Q: What does LAK on r2SCAN geometries give for an O atom (bonded to 2 In and 1 Zn at 1.93 to 2.07 Å) in amorphous oxide with a metal composition of In:Ga:Zn = 1:1:2 (defect-free, quenched sample 7) (remark: such values missed their lab check; a learned potential made the glass)?
A: The C_Q (e²qQ/h) of ¹⁷O is 3.33 MHz.

Q: What does LAK on r2SCAN geometries give for an O atom (bonded to 4 In at 2.07 to 2.38 Å) in amorphous In-Ga oxide (In:Ga = 3:1) (defect-free, quenched sample 7) (remark: such values missed their lab check; a learned potential made the glass)?
A: The C_Q (e²qQ/h) of ¹⁷O is -3.66 MHz.

Q: What does HSE06 on r2SCAN geometries give for an O atom (bonded to 1 In, 1 Ga and 1 Zn; 3.65 Å from the defect) at interstitial H (charge +1; as a hydroxyl; nearest metals Ga at 2.4 Å, Ga at 2.6 Å, Ga at 2.8 Å, In at 3.1 Å and Zn at 3.1 Å) in amorphous oxide with a metal composition of In:Ga:Zn = 2:1:1 (remark: such values missed their lab check; a learned potential made the glass)?
A: The C_Q (e²qQ/h) of ¹⁷O is 5.51 MHz.

Task: estimate the r2SCAN result for an O atom (bonded to 1 In, 1 Ga and 1 Zn; to 1 In, 2 Ga and 1 Zn without the defect; 3.37 Å from the defect) at an O vacancy holding one H (charge +1; as H on metal; the missing O was bonded to 2 In and 2 Ga; nearest metals Ga at 1.9 Å, Ga at 2.2 Å, In at 2.4 Å, In at 2.4 Å and Zn at 3.5 Å) in amorphous oxide with a metal composition of In:Ga:Zn = 2:3:1 (remark: such values missed their lab check; a learned potential made the glass).
Answer: C_Q (e²qQ/h) of ¹⁷O -3.84 MHz and EFG asymmetry parameter η 0.86

Task: estimate the r2SCAN result for an O atom (of a hydroxyl; neighbours In at 2.21 Å (which has 6 O), In at 2.24 Å (6 O), In at 2.25 Å (6 O); H at 0.969 Å; 0.97 Å from the defect) at two interstitial H from a split H2 (charge 0; as one H on metal and a hydroxyl; the metals nearest to either H are In at 1.7 Å, In at 2.7 Å, In at 2.8 Å, In at 2.9 Å and In at 3.2 Å) in am-In2O3 (remark: such values missed their lab check; a learned potential made the glass; includes a lasting rearrangement of the glass).
Answer: C_Q (e²qQ/h) of ¹⁷O -5.94 MHz and EFG asymmetry parameter η 0.11

Task: estimate the LAK on r2SCAN geometries result for an O atom (bonded to 2 Ga and 1 Zn; to 3 Ga without the defect; 2.69 Å from the defect) at interstitial H (charge -1; as H on metal; nearest metals Ga at 1.6 Å, Ga at 2.7 Å, Ga at 3.2 Å, Ga at 3.2 Å and Zn at 3.4 Å) in amorphous gallium-zinc oxide (5:1 Ga:Zn) (remark: such values missed their lab check; a learned potential made the glass; usually not the lowest form at this charge; includes a lasting rearrangement of the glass).
Answer: C_Q (e²qQ/h) of ¹⁷O 4.04 MHz

Q: What does r2SCAN with semicore states give for an O atom (bonded to 3 In and 1 Zn at 2.10 to 2.27 Å) in amorphous indium-zinc oxide (2:1 In:Zn) (defect-free, quenched sample 6) (remark: such values missed their lab check; a learned potential made the glass)?
A: The C_Q (e²qQ/h) of ¹⁷O is 1.95 MHz.

Task: estimate the LAK on r2SCAN geometries result for an O atom (bonded to 1 In, 1 Ga and 2 Zn at 1.86 to 2.25 Å) in amorphous oxide with a metal composition of In:Ga:Zn = 2:1:3 (defect-free, quenched sample 6) (remark: such values missed their lab check; a learned potential made the glass).
Answer: C_Q (e²qQ/h) of ¹⁷O -2.39 MHz

Task: estimate the HSE06 on r2SCAN geometries result for an O atom (bonded to 4 Zn; 3.11 Å from the defect) at an O vacancy with one H 2.8 Å away (charge -1; as H on metal; the missing O was bonded to 2 Ga and 1 Zn; the metals nearest to the vacant site are Ga at 1.5 Å, Zn at 1.9 Å, Ga at 2.1 Å, Zn at 3.3 Å and Ga at 3.4 Å) in amorphous Ga-Zn oxide (Ga:Zn = 1:1) (remark: such values missed their lab check; a learned potential made the glass; metals trap two of the electrons).
Answer: C_Q (e²qQ/h) of ¹⁷O -2.05 MHz

Task: estimate the r2SCAN result for an O atom (bonded to 3 Zn; 2.91 Å from the defect) at interstitial H (charge -1; as H on metal; nearest metals Zn at 1.7 Å, Zn at 1.7 Å, Zn at 2.1 Å, Zn at 2.6 Å and In at 3.1 Å) in amorphous indium-zinc oxide (1:5 In:Zn) (remark: such values missed their lab check; a learned potential made the glass; usually not the lowest form at this charge).
Answer: C_Q (e²qQ/h) of ¹⁷O 4.58 MHz and EFG asymmetry parameter η 0.43

Q: What does LAK on r2SCAN geometries give for an O atom (bonded to 1 In, 1 Ga and 1 Zn; 2.64 Å from the defect) at interstitial H (charge -1; as a hydroxyl; nearest metals Ga at 2.4 Å, Ga at 2.4 Å, Zn at 2.6 Å, Ga at 3.2 Å and Ga at 3.3 Å) in amorphous phase of InGaZnO4 (3 K/ps quench) (remark: such values missed their lab check; a learned potential made the glass; it may ionize in a larger cell; metals trap two of the electrons, and in HSE06 such forms are almost never as stable as charge +1)?
A: The C_Q (e²qQ/h) of ¹⁷O is 4.93 MHz.

Q: What does r2SCAN with semicore states give for an O atom (bonded to 3 Ga at 1.86 to 1.89 Å) in amorphous gallium-zinc oxide (2:1 Ga:Zn) (defect-free, quenched sample 5) (remark: such values missed their lab check; a learned potential made the glass)?
A: The C_Q (e²qQ/h) of ¹⁷O is 5.53 MHz.

Q: What does r2SCAN with semicore states give for an O atom (bonded to 3 Ga at 1.85 to 1.95 Å) in amorphous indium-gallium oxide (1:1 In:Ga) (defect-free, quenched sample 5) (remark: such values missed their lab check; a learned potential made the glass)?
A: The C_Q (e²qQ/h) of ¹⁷O is 5.25 MHz.

Q: What does LAK on r2SCAN geometries give for an O atom (bonded to 2 Ga and 1 Zn at 1.89 to 1.94 Å) in amorphous In-Ga-Zn oxide (In:Ga:Zn = 1:3:6) (defect-free, quenched sample 6) (remark: such values missed their lab check; a learned potential made the glass)?
A: The C_Q (e²qQ/h) of ¹⁷O is 5.24 MHz.

Q: What does r2SCAN give for an O atom (bonded to 2 In and 1 Ga; 3.96 Å from the defect) at an O vacancy holding one H (charge -1; as H on metal; the missing O was bonded to 1 In, 2 Ga and 1 Zn; nearest metals Ga at 1.8 Å, In at 1.9 Å, Ga at 2.3 Å, Zn at 2.3 Å and Ga at 3.5 Å) in amorphous In-Ga-Zn oxide (In:Ga:Zn = 3:2:1) (remark: such values missed their lab check; a learned potential made the glass; metals trap two of the electrons, and in HSE06 such forms are almost never as stable as charge +1)?
A: The C_Q (e²qQ/h) of ¹⁷O is 1.94 MHz and the EFG asymmetry parameter η is 0.37.

Task: estimate the r2SCAN result for an O atom (bonded to 3 In and 1 Ga; 2.38 Å from the defect) at interstitial H (charge -1; as H on metal; nearest metals In at 1.9 Å, In at 2.0 Å, In at 2.3 Å, Ga at 3.2 Å and In at 3.3 Å) in amorphous indium-gallium oxide (2:1 In:Ga) (remark: such values missed their lab check; a learned potential made the glass; usually not the lowest form at this charge).
Answer: C_Q (e²qQ/h) of ¹⁷O 2.74 MHz and EFG asymmetry parameter η 0.72

Q: What does r2SCAN give for an O atom (bonded to 2 In and 1 Ga; to 3 In and 1 Ga without the defect; 3.21 Å from the defect) at an O vacancy holding two H (charge +2; as one H on metal and a hydroxyl; the missing O was bonded to 2 Ga and 1 Zn; nearest metals Ga at 1.8 Å, Zn at 1.9 Å, Ga at 2.8 Å, Ga at 3.2 Å and In at 3.5 Å) in amorphous oxide with a metal composition of In:Ga:Zn = 10:1:1 (remark: such values missed their lab check; a learned potential made the glass)?
A: The C_Q (e²qQ/h) of ¹⁷O is 4.49 MHz and the EFG asymmetry parameter η is 0.43.

Task: estimate the r2SCAN result for an O atom (bonded to 3 Ga; 3.19 Å from the defect) at an O vacancy (charge 0; the missing O was bonded to 1 In, 2 Ga and 1 Zn; nearest metals Ga at 1.5 Å, Zn at 1.8 Å, In at 2.3 Å, Ga at 2.8 Å and Zn at 3.1 Å) in amorphous oxide with a metal composition of In:Ga:Zn = 1:4:1 (remark: such values missed their lab check; a learned potential made the glass).
Answer: C_Q (e²qQ/h) of ¹⁷O 4.75 MHz and EFG asymmetry parameter η 0.56

Q: What does HSE06 on r2SCAN geometries give for an O atom (bonded to 1 Ga and 3 Zn; 3.19 Å from the defect) at interstitial H (charge -1; as H on metal; nearest metals In at 2.0 Å, In at 2.0 Å, Zn at 2.6 Å, Zn at 3.0 Å and Ga at 3.2 Å) in amorphous In-Ga-Zn oxide (In:Ga:Zn = 5:1:3) (remark: such values missed their lab check; a learned potential made the glass; usually not the lowest form at this charge)?
A: The C_Q (e²qQ/h) of ¹⁷O is 3.21 MHz.

Task: estimate the LAK on r2SCAN geometries result for an O atom (bonded to 3 Ga at 1.86 to 2.24 Å) in amorphous indium-gallium oxide (1:5 In:Ga) (defect-free, quenched sample 8) (remark: such values missed their lab check; a learned potential made the glass).
Answer: C_Q (e²qQ/h) of ¹⁷O 5.60 MHz

Q: What does r2SCAN give for an O atom (bonded to 4 In; to 2 In and 1 Zn without the defect; 2.67 Å from the defect) at interstitial H (charge -1; as a hydroxyl; nearest metals Zn at 2.4 Å, In at 2.6 Å, In at 2.7 Å, In at 3.0 Å and In at 3.3 Å) in amorphous oxide with a metal composition of In:Ga:Zn = 4:1:1 (remark: such values missed their lab check; a learned potential made the glass; metals trap two of the electrons, and in HSE06 such forms are almost never as stable as charge +1; includes a lasting rearrangement of the glass)?
A: The C_Q (e²qQ/h) of ¹⁷O is -2.16 MHz and the EFG asymmetry parameter η is 0.45.

Task: estimate the HSE06 on r2SCAN geometries result for an O atom (bonded to 2 In and 1 Ga; 3.46 Å from the defect) at interstitial H (charge +1; as a hydroxyl; nearest metals In at 2.6 Å, Ga at 2.7 Å, In at 2.7 Å, In at 2.8 Å and In at 2.8 Å) in amorphous oxide with a metal composition of In:Ga:Zn = 3:1:1 (remark: such values missed their lab check; a learned potential made the glass).
Answer: C_Q (e²qQ/h) of ¹⁷O 5.43 MHz

Task: estimate the HSE06 on r2SCAN geometries result for an O atom (bonded to 2 Ga and 1 Zn; 2.73 Å from the defect) at interstitial H (charge -1; as a hydroxyl; nearest metals Ga at 2.4 Å, Zn at 2.4 Å, In at 2.7 Å, Ga at 3.0 Å and Ga at 3.0 Å) in amorphous In-Ga-Zn oxide (In:Ga:Zn = 1:3:2) (remark: such values missed their lab check; a learned potential made the glass; metals trap two of the electrons, and in HSE06 such forms are almost never as stable as charge +1).
Answer: C_Q (e²qQ/h) of ¹⁷O -4.59 MHz

Q: What does r2SCAN give for an O atom (bonded to 3 In and 1 Zn; 3.36 Å from the defect) at an O vacancy holding one H (charge -1; as H on metal; the missing O was bonded to 3 In; nearest metals In at 1.9 Å, In at 2.0 Å, In at 3.4 Å, In at 3.5 Å and Zn at 3.5 Å) in amorphous indium-zinc oxide (5:1 In:Zn) (remark: such values missed their lab check; a learned potential made the glass; it may ionize in a larger cell; metals trap two of the electrons, and in HSE06 such forms are almost never as stable as charge +1)?
A: The C_Q (e²qQ/h) of ¹⁷O is 2.37 MHz and the EFG asymmetry parameter η is 0.30.